Simulation summary

amorphous In-Ga-Zn oxide (In:Ga:Zn = 2:1:1), O atom (bonded to 3 In; 3.94 Å from the defect) at interstitial H (charge -1; as H on metal; nearest metals In at 1.7 Å, Zn at 2.3 Å, Ga at 3.0 Å, In at 3.4 Å and In at 3.4 Å); r2SCAN meta-GGA (remark: such values missed their lab check; a learned potential made the glass; usually not the lowest form at this charge); quadrupole coupling C_Q of ¹⁷O: 4.33 MHz; field-gradient asymmetry η: 0.57
amorphous InGaZnO_x (In/Ga/Zn molar ratio 3/1/1), O atom (bonded to 3 In and 1 Zn; to 3 In without the defect; 2.22 Å from the defect) at an O vacancy holding one H (charge +1; as H on metal; the missing O was bonded to 1 In and 3 Zn; nearest metals Zn at 2.0 Å, Zn at 2.1 Å, Zn at 2.4 Å, In at 2.5 Å and In at 3.0 Å); r2SCAN meta-GGA (remark: such values missed their lab check; a learned potential made the glass); quadrupole coupling C_Q of ¹⁷O: 2.65 MHz; field-gradient asymmetry η: 0.87
amorphous InGaZnO_x (In/Ga/Zn molar ratio 4/2/3), O atom (bonded to 2 In and 2 Zn at 1.98 to 2.22 Å), pristine structure from quench run 4; r2SCAN meta-GGA (remark: such values missed their lab check; a learned potential made the glass); quadrupole coupling C_Q of ¹⁷O: -2.88 MHz; field-gradient asymmetry η: 0.62
amorphous InGaZnO_x (In/Ga/Zn molar ratio 2/2/1), O atom (bonded to 3 In and 1 Ga at 1.94 to 2.29 Å), pristine structure from quench run 3; r2SCAN meta-GGA (remark: such values missed their lab check; a learned potential made the glass; the sign means little, as η is near 1); quadrupole coupling C_Q of ¹⁷O: 1.85 MHz; field-gradient asymmetry η: 0.93
InGaZnO4 (amorphous, low density, 4.75 g/cm³), O atom (bonded to 1 In, 2 Ga and 1 Zn; to 1 In and 2 Ga without the defect; 3.90 Å from the defect) at an O vacancy (charge +2; the missing O was bonded to 2 In and 1 Zn; nearest metals In at 2.2 Å, Zn at 2.3 Å, In at 2.4 Å, Ga at 3.2 Å and In at 3.5 Å); LAK on r2SCAN geometries (remark: such values missed their lab check; a learned potential made the glass; includes a lasting rearrangement of the glass); quadrupole coupling C_Q of ¹⁷O: 4.44 MHz
amorphous InGaZnO_x (In/Ga/Zn molar ratio 5/1/6), O atom (bonded to 4 In; 3.06 Å from the defect) at an O vacancy holding two H (charge +2; as one H on metal and a hydroxyl; the missing O was bonded to 3 In; nearest metals In at 2.0 Å, In at 2.3 Å, In at 2.6 Å, In at 2.9 Å and In at 3.3 Å); r2SCAN meta-GGA (remark: such values missed their lab check; a learned potential made the glass); quadrupole coupling C_Q of ¹⁷O: -1.57 MHz; field-gradient asymmetry η: 0.51
gallium zinc oxide (amorphous, 1 Ga per 5 Zn), O atom (bonded to 4 Zn; 3.02 Å from the defect) at interstitial H (charge -1; as H on metal; nearest metals Zn at 1.7 Å, Zn at 1.8 Å, Zn at 2.6 Å, Zn at 3.3 Å and Zn at 3.3 Å); LAK on r2SCAN geometries (remark: such values missed their lab check; a learned potential made the glass; usually not the lowest form at this charge); quadrupole coupling C_Q of ¹⁷O: 1.92 MHz
amorphous InGaZnO_x (In/Ga/Zn molar ratio 4/1/1), O atom (bonded to 1 In, 2 Ga and 1 Zn; 3.55 Å from the defect) at an O vacancy (charge +2; the missing O was bonded to 2 In and 2 Zn; nearest metals In at 2.0 Å, Zn at 2.4 Å, In at 2.7 Å, Zn at 2.8 Å and In at 3.4 Å); r2SCAN meta-GGA (remark: such values missed their lab check; a learned potential made the glass; includes a lasting rearrangement of the glass); quadrupole coupling C_Q of ¹⁷O: 4.86 MHz; field-gradient asymmetry η: 0.08
amorphous InGaZnO_x (In/Ga/Zn molar ratio 1/2/1), O atom (bonded to 2 In, 1 Ga and 1 Zn at 1.91 to 2.29 Å), pristine structure from quench run 3; r2SCAN with semicore states (remark: such values missed their lab check; a learned potential made the glass); quadrupole coupling C_Q of ¹⁷O: -3.96 MHz
amorphous In-Ga oxide (In:Ga = 1:1), O atom (bonded to 1 In and 2 Ga; 3.98 Å from the defect) at an O vacancy holding two H (charge 0; as two H on metals; the missing O was bonded to 2 In and 1 Ga; nearest metals Ga at 1.9 Å, In at 2.1 Å, In at 2.2 Å, Ga at 3.6 Å and In at 3.7 Å); HSE06 on r2SCAN geometries (remark: such values missed their lab check; a learned potential made the glass); quadrupole coupling C_Q of ¹⁷O: 5.30 MHz
amorphous InGaZnO_x (In/Ga/Zn molar ratio 1/1/2), O atom (bonded to 1 Ga and 2 Zn at 1.84 to 1.92 Å), pristine structure from quench run 5; HSE06 on r2SCAN geometries (remark: such values missed their lab check; a learned potential made the glass); quadrupole coupling C_Q of ¹⁷O: 5.64 MHz
amorphous InGaZnO_x (In/Ga/Zn molar ratio 3/1/2), O atom (bonded to 1 In, 1 Ga and 1 Zn; to 1 In and 3 Zn without the defect; 3.36 Å from the defect) at interstitial H (charge +1; as a hydroxyl; nearest metals Zn at 2.4 Å, In at 2.5 Å, Ga at 2.6 Å, Ga at 2.9 Å and In at 2.9 Å); r2SCAN meta-GGA (remark: such values missed their lab check; a learned potential made the glass; includes a lasting rearrangement of the glass); quadrupole coupling C_Q of ¹⁷O: -4.06 MHz; field-gradient asymmetry η: 0.84
amorphous InGaZnO_x (In/Ga/Zn molar ratio 10/1/1), O atom (bonded to 3 In and 1 Ga at 1.84 to 2.28 Å), pristine structure from quench run 2; r2SCAN with semicore states (remark: such values missed their lab check; a learned potential made the glass); quadrupole coupling C_Q of ¹⁷O: 1.98 MHz
amorphous InGaZnO_x (In/Ga/Zn molar ratio 1/1/4), O atom (bonded to 1 Ga and 3 Zn; 3.56 Å from the defect) at an O vacancy (charge +2; the missing O was bonded to 1 Ga and 3 Zn; nearest metals Zn at 1.8 Å, Zn at 2.3 Å, Zn at 2.3 Å, Ga at 2.3 Å and Ga at 3.2 Å); r2SCAN meta-GGA (remark: such values missed their lab check; a learned potential made the glass; includes a lasting rearrangement of the glass); quadrupole coupling C_Q of ¹⁷O: -3.75 MHz; field-gradient asymmetry η: 0.54
amorphous InGaZnO_x (In/Ga/Zn molar ratio 1/3/2), O atom (bonded to 2 In, 1 Ga and 1 Zn; 3.69 Å from the defect) at interstitial H (charge -1; as a hydroxyl; nearest metals Zn at 2.6 Å, Ga at 2.6 Å, Ga at 2.7 Å, In at 3.3 Å and In at 3.3 Å); LAK on r2SCAN geometries (remark: such values missed their lab check; a learned potential made the glass; metals trap two of the electrons, and in HSE06 such forms are almost never as stable as charge +1); quadrupole coupling C_Q of ¹⁷O: 3.17 MHz
gallium zinc oxide (amorphous, 5 Ga per 1 Zn), O atom (bonded to 3 Ga at 1.83 to 1.97 Å), pristine structure from quench run 1; LAK on r2SCAN geometries (remark: such values missed their lab check; a learned potential made the glass); quadrupole coupling C_Q of ¹⁷O: 3.13 MHz
indium zinc oxide (amorphous, 1 In per 2 Zn), O atom (bonded to 2 In and 1 Zn at 1.90 to 2.14 Å), pristine structure from quench run 2; r2SCAN with semicore states (remark: such values missed their lab check; a learned potential made the glass); quadrupole coupling C_Q of ¹⁷O: 4.09 MHz
amorphous InGaZnO_x (In/Ga/Zn molar ratio 1/3/6), O atom (bonded to 1 In, 1 Ga and 2 Zn at 1.93 to 2.13 Å), pristine structure from quench run 3; LAK on r2SCAN geometries (remark: such values missed their lab check; a learned potential made the glass); quadrupole coupling C_Q of ¹⁷O: 2.26 MHz
indium zinc oxide (amorphous, 1 In per 5 Zn), O atom (bonded to 2 In and 3 Zn at 1.95 to 2.52 Å), pristine structure from quench run 1; r2SCAN meta-GGA (remark: such values missed their lab check; a learned potential made the glass); quadrupole coupling C_Q of ¹⁷O: -1.70 MHz; field-gradient asymmetry η: 0.41
Ga2O3 in the amorphous state, O atom (bonded to 3 Ga; 3.95 Å from the defect) at interstitial H (charge -1; as a hydroxyl; nearest metals Ga at 2.5 Å, Ga at 2.6 Å, Ga at 2.6 Å, Ga at 2.7 Å and Ga at 3.0 Å); LAK on r2SCAN geometries (remark: such values missed their lab check; a learned potential made the glass; metals trap two of the electrons, and in HSE06 such forms are almost never as stable as charge +1); quadrupole coupling C_Q of ¹⁷O: 5.12 MHz